{"compound": "TiO2-terminated tetragonal SrTiO3(001), initially clean, with 0.8 HF nm⁻² adsorbed", "system": "cell area 1.21 nm²", "method": "r2SCAN+rVV10", "vacuum-level shift ΔE_vac from the unmodified surface, with the slab-interior potential as reference [eV]": 0.39}
{"compound": "initially bare diamond(100), with symmetric dimers (2×1), after adsorbing 11.9 HF per nm²", "system": "cell area 1.01 nm²", "method": "r2SCAN+rVV10", "remark": "r2SCAN+rVV10's magnetism here may be an artefact; this method missed its lab check on level shifts", "vacuum-level shift ΔE_vac from the unmodified surface, with the slab-interior potential as reference [eV]": 0.22}
{"compound": "Ge(111) with top-site H termination (one H per top Ge atom) and 4.8 Br per nm² substituted for H", "system": "cell area 1.25 nm²", "method": "HSE06//r2SCAN+rVV10", "remark": "r2SCAN+rVV10 missed its lab check on level shifts", "vacuum-level shift ΔE_vac from the unmodified surface, with the slab-interior potential as reference [eV]": 1.17}
{"compound": "GaN(0001):F (3 F per 4 top Ga) + 3.8 HF nm⁻²", "system": "cell area 1.05 nm²", "method": "RPBE//r2SCAN+rVV10", "remark": "a rebuilt layer, which a real surface needn't reach; the polar slab has an unscreened field", "vacuum-level shift ΔE_vac from the unmodified surface, with the slab-interior potential as reference [eV]": -0.75}
{"compound": "rearranged m-ZrO2(001) slab with HCl adsorbed on the bare surface at an areal density of 11.2 nm⁻²", "system": "cell area 1.07 nm²", "method": "rev-vdW-DF2//r2SCAN+rVV10", "remark": "a rebuilt layer, which a real surface needn't reach", "vacuum-level shift ΔE_vac from the unmodified surface, with the slab-interior potential as reference [eV]": 1.06}
{"compound": "(10-10) surface of β-Si3N4 bearing 4.5 NH2 and 4.5 NH per nm², after 4.5 NH2 per nm² were replaced by F", "system": "cell area 1.32 nm²", "method": "r2SCAN+rVV10", "vacuum-level shift ΔE_vac from the unmodified surface, with the slab-interior potential as reference [eV]": 1.79}
{"compound": "Br-covered InP(110) at a coverage of 16.3 Br atoms/nm², starting from the clean surface", "system": "cell area 1.47 nm²", "method": "HSE06//r2SCAN+rVV10", "remark": "a lower structure may exist; a rebuilt layer, which a real surface needn't reach; r2SCAN+rVV10 missed its lab check on level shifts", "vacuum-level shift ΔE_vac from the unmodified surface, with the slab-interior potential as reference [eV]": 1.55}
{"compound": "initially unpassivated, dimerized silicon (100) in the buckled p(2×2) structure, after adsorbing 3.4 iodine atoms per nm²", "system": "cell area 1.18 nm²", "method": "r2SCAN+rVV10", "remark": "this method missed its lab check on level shifts", "vacuum-level shift ΔE_vac from the unmodified surface, with the slab-interior potential as reference [eV]": 0.14}
{"compound": "anatase-phase TiO2(001) slab, originally clean, partially S-exchanged (3.1 O per nm² replaced)", "system": "cell area 1.28 nm²", "method": "HSE06//r2SCAN+rVV10", "remark": "the starting surface has a lower form", "vacuum-level shift ΔE_vac from the unmodified surface, with the slab-interior potential as reference [eV]": 1.20}
{"compound": "AlN(10-10):NH2,H (one NH2 per top Al, one H per top N) with 2.2 NH2 nm⁻² → Br", "system": "cell area 0.93 nm²", "method": "r2SCAN+rVV10", "vacuum-level shift ΔE_vac from the unmodified surface, with the slab-interior potential as reference [eV]": 0.96}
{"compound": "initially bare rutile SnO2(110), after adsorbing 2.3 HF per nm²", "system": "1.29 nm² cell", "method": "HSE06//r2SCAN+rVV10", "remark": "sensitive to the slab's thickness", "vacuum-level shift ΔE_vac from the unmodified surface, with the slab-interior potential as reference [eV]": 0.11}
{"compound": "initially bare Si0.5Ge0.5(100), with buckled dimers (p(2×2)), after adsorbing 4.9 H per nm²", "system": "1.23 nm² cell", "method": "rev-vdW-DF2//r2SCAN+rVV10", "remark": "one random arrangement of the alloy; r2SCAN+rVV10 missed its lab check on level shifts", "vacuum-level shift ΔE_vac from the unmodified surface, with the slab-interior potential as reference [eV]": -0.13}
{"compound": "initially bare MgO(100), after replacing 0.7 O per nm² by S", "system": "1.41 nm² cell", "method": "RPBE//r2SCAN+rVV10", "vacuum-level shift ΔE_vac from the unmodified surface, with the slab-interior potential as reference [eV]": 0.45}